Simulation summary

compound  symmetry  case  theory  result
Mg$_{2}$FeZnGe$_{2}$  P4/nmm, No. 129  double counting: fixed, bands: r2scan, kelvin: 600  r2SCAN+DMFT at 600 K with a fixed double counting, paramagnetic  DMFT-calculated electronic gap of the paramagnet 0.0 eV; largest persistent on-site moment along one axis in the paramagnetic DMFT solution 0.91 Bohr magnetons; largest instantaneous local magnetic moment along one axis from DMFT 1.98 Bohr magnetons
HfTi$_{2}$Nb$_{5}$Se$_{12}$  P321, No. 150  double counting: fixed, bands: r2scan, kelvin: 600  r2SCAN+DMFT at 600 K with a fixed double counting, paramagnetic  DMFT-calculated electronic gap of the paramagnet 0.0 eV; largest persistent on-site moment along one axis in the paramagnetic DMFT solution 0.77 Bohr magnetons; largest instantaneous local magnetic moment along one axis from DMFT 1.67 Bohr magnetons
CrTiO$_{4}$  Cmmm, No. 65  u: 8.0, double counting: following, bands: r2scan, kelvin: 600  r2SCAN+DMFT at 600 K with U = 8 eV, paramagnetic  DMFT-calculated electronic gap of the paramagnet 0.0 eV; largest persistent on-site moment along one axis in the paramagnetic DMFT solution 1.98 Bohr magnetons; largest instantaneous local magnetic moment along one axis from DMFT 2.32 Bohr magnetons
Ta2VO6  P42/mnm  double counting: fixed, bands: pbesol, kelvin: 600  PBEsol+DMFT at 600 K with a fixed double counting, paramagnetic  DMFT-calculated electronic gap of the paramagnet 1.5 eV; largest persistent on-site moment along one axis in the paramagnetic DMFT solution 2.86 Bohr magnetons; largest instantaneous local magnetic moment along one axis from DMFT 2.95 Bohr magnetons
Ti$_{2}$CoPd$_{5}$  I4/mmm, No. 139  double counting: fixed, bands: pbesol, kelvin: 600  PBEsol+DMFT at 600 K with a fixed double counting, paramagnetic  DMFT-calculated electronic gap of the paramagnet 0.0 eV; m*/m$_{DFT}$ from DMFT 1.89; DMFT electronic specific heat coefficient per formula unit 35.1 mJ/(mol K²); largest persistent on-site moment along one axis in the paramagnetic DMFT solution 0.72 Bohr magnetons; largest instantaneous local magnetic moment along one axis from DMFT 1.61 Bohr magnetons
Mg$_{7}$Mn$_{4}$AlH$_{24}$  P-42m, No. 111  j: 0.2, double counting: fixed, bands: r2scan, kelvin: 600  r2SCAN+DMFT at 600 K with J = 0.2 eV and a fixed double counting, paramagnetic  DMFT-calculated electronic gap of the paramagnet 0.0 eV; largest persistent on-site moment along one axis in the paramagnetic DMFT solution 0.57 Bohr magnetons; largest instantaneous local magnetic moment along one axis from DMFT 1.51 Bohr magnetons
NbRh$_{3}$Bi$_{12}$  R-3, No. 148  double counting: fixed, bands: r2scan, kelvin: 600  r2SCAN+DMFT at 600 K with a fixed double counting, paramagnetic  DMFT-calculated electronic gap of the paramagnet 0.0 eV; m*/m$_{DFT}$ from DMFT 1.20; DMFT electronic specific heat coefficient per formula unit 22.8 mJ/(mol K²); largest persistent on-site moment along one axis in the paramagnetic DMFT solution 0.63 Bohr magnetons; largest instantaneous local magnetic moment along one axis from DMFT 1.83 Bohr magnetons
Co$_{2}$PdS$_{4}$  Imma, No. 74  double counting: fixed, bands: pbesol, kelvin: 600  PBEsol+DMFT at 600 K with a fixed double counting, paramagnetic  DMFT-calculated electronic gap of the paramagnet 0.0 eV; m*/m$_{DFT}$ from DMFT 1.77; DMFT electronic specific heat coefficient per formula unit 18.3 mJ/(mol K²); largest persistent on-site moment along one axis in the paramagnetic DMFT solution 0.82 Bohr magnetons; largest instantaneous local magnetic moment along one axis from DMFT 1.69 Bohr magnetons